DFT (r2SCAN) run on alpha-B (R-3m), +1.5% uniaxial strain along [1-100] finished: unit-cell parameter a = 4.951 Å, unit-cell edge length c = 12.51 Å, mass density = 2.456 g/cm³, mean nearest-neighbor separation = 1.722 Å, shortest B–neighbor distance in the first coordination shell = 1.669 Å, longest B–neighbour distance in the first coordination sphere = 2.054 Å [expt.: unstrained B (R-12 (rhombohedral), R-3m): density = 2.46 g/cm³ (single crystal); unstrained B (α-rhombohedral, R-3m): a = 4.908, c = 12.567 Å (hexagonal cell)]
mBJ run on akimotoite (MgSiO3) (R-3), -1% biaxial strain in the (0001) plane finished: theoretical band gap Eg = 7.83 eV [expt.: unstrained MgSiO3 (enstatite, Pbca): band gap = 8.8 eV (300 K, normal-incidence specular reflectance)]